DFT results

rev-vdW-DF2 run on amorphous SiO2 with 4.1 OH/nm², band of the Si-O stretch of OH bonded to Si (mixed with the motion of the slab's own bonds; bend of OH bonded to Si; the lower in wavenumber of 2 such; one mode per cell) at the reacting site after the step O-H* + SiH3(NiPr2) → O-SiH3* + HNiPr2, A_cell = 1.5 nm² (remark: one small patch, and a learned potential made the glass; the product may have lower forms) finished: mean length of the stretching bonds = 1.647 Å
rev-vdW-DF2 run on NH2/H-terminated AlN(10-10) (one NH2 on each surface Al, one H on each surface N), band of the antisymmetric N-H stretch of weakly hydrogen-bonded NH2 bonded to Al (one mode per cell) at the reacting site after the step N-H* + Hf(NMe2)4 → N-Hf(NMe2)3* + HNMe2, A_cell = 0.9 nm² (remark: the product may have lower forms) finished: mean length of the stretching bonds = 1.023 Å
rev-vdW-DF2 run on clean 2×1-reconstructed Si(001) surface, band of the Si-Si stretch of SiH3 bonded to Si (one mode per cell) at the reacting site after the step Si2H6(g) → Si2H5* + H* (at neighbouring atoms of two dimers in one row (bare Si and bare Ge)), A_cell = 2.4 nm² (remark: the product may have lower forms) finished: mean length of the stretching bonds = 2.347 Å
r2SCAN+rVV10 run on hydroxylated MgO(111), with 13.1 bridging OH per nm², band of the O-H stretch of weakly hydrogen-bonded OH bonded to three Mg (3 modes per cell) at the reacting site after the step O-H* + SiMe3(NMe2) → O-SiMe3* + HNMe2, A_cell = 0.9 nm² (remark: the product may have lower forms) finished: mean length of the stretching bonds = 0.952 Å, Cartesian force constant between the bond's two atoms (along the bond) = 53.0 eV/Å², hydrogen-bond length from H to C = 2.24 Å
PBEsol run on bare (0001)-oriented Ru, band of the O-C stretch of CH3 bonded to O (mixed with the skeletal bend at Ru bonded to O and 9 Ru; one mode per cell) at the reacting site before the step OMe* + H* → MeOH (earlier: MeOH dissociates at a bond to H), A_cell = 1.0 nm² finished: mean length of the stretching bonds = 1.429 Å
r2SCAN+rVV10 run on HfO2(-111) (monoclinic, hydroxylated, terminal OH 2.3/nm², bridging OH 2.3/nm²), band of the C-O stretch of CO bonded to Mo (the lower in wavenumber of 2 such; 2 modes per cell) at the reacting site after the step Mo(CO)6 → Mo(CO)5* + CO, A_cell = 1.3 nm² (remark: the product may have lower forms) finished: mean length of the stretching bonds = 1.146 Å, Cartesian force constant between the bond's two atoms (along the bond) = 103.3 eV/Å²
rev-vdW-DF2 run on hydroxyl-covered (0001) face of alpha-Al2O3 with 15.3 bridged OH groups/nm², band of the Al-O stretch of OH bonded to two Al (mixed with the motion of the slab's own bonds; 3 modes per cell) at the reacting site after the step O-H* + HfCl4 → O-HfCl3* + HCl, A_cell = 1.4 nm² (remark: the product may have lower forms) finished: mean length of the stretching bonds = 1.811 Å
rev-vdW-DF2 run on β-Si3N4(0001) with surface densities of 6.0 nm⁻² for NH2 and 6.0 nm⁻² for NH, band of the N-H stretch of weakly hydrogen-bonded NH bonded to two Si (2 modes per cell) at the reacting site before the step N-H* + MoF6 → N-MoF5* + HF, A_cell = 1.5 nm² finished: mean length of the stretching bonds = 1.032 Å
rev-vdW-DF2 run on H/Si0.5Ge0.5(100)-(2×1) with two H per dimer (one on each atom), band of the symmetric C-H stretch of CH3 bonded to N (6 modes per cell) at the reacting site after the step Si-H* + Hf(NMe2)4 → Si-Hf(NMe2)3* + HNMe2, A_cell = 1.2 nm² (remark: one random arrangement of the alloy; the product may have lower forms) finished: mean length of the stretching bonds = 1.110 Å
r2SCAN+rVV10 run on clean Si0.75Ge0.25(001)-2×1, band of the Si-H stretch of SiH bonded to two Cl and Si (one mode per cell) at the reacting site after the step SiH2Cl2(g) → SiHCl2* + H* (at the two atoms of one dimer (bare Si and bare Si)), 2.4 nm² cell (remark: the product may have lower forms) finished: mean length of the stretching bonds = 1.481 Å, Cartesian force constant between the bond's two atoms (along the bond) = 17.0 eV/Å²
r2SCAN+rVV10 run on otherwise hydrogen-terminated Ge(110) surface, band of the Ge-H stretch of GeH bonded to three Ge (2 modes per cell) at the reacting site after the step SiH3CH3(g) → SiH2CH3* + H* (at two bonded surface atoms (bare Ge and bare Ge)), A_cell = 1.4 nm² (remark: the product may have lower forms) finished: mean length of the stretching bonds = 1.546 Å, Cartesian force constant between the bond's two atoms (along the bond) = 14.6 eV/Å²
r2SCAN+rVV10 run on bare Al(111), band of the Al-Cl stretch of Cl bonded to Al and Mo (mixed with the motion of the slab's own bonds; 3 modes per cell) at the reacting site after the step MoOCl4 → MoOCl3* + Cl*, 1.1 nm² cell (remark: the product may have lower forms) finished: mean length of the stretching bonds = 2.313 Å, Cartesian force constant between the bond's two atoms (along the bond) = 4.7 eV/Å², share of the named motion in the band = 47 %